Calculated properties

| compound | space group | method | energy separation between the two highest valence bands [eV] |
|---|---|---|---|
| TlBi₂O₄Cl | P4/mmm | r2SCAN | 0.29 |
| BaCl₂F₈ | I-4 | r2SCAN | 0.00 |
| Sr₂SiSe₄ | Ama2 | r2SCAN+rVV10 | 0.09 |
| SrHf(PO₄)₂ | P-3 | r2SCAN | 0.00 |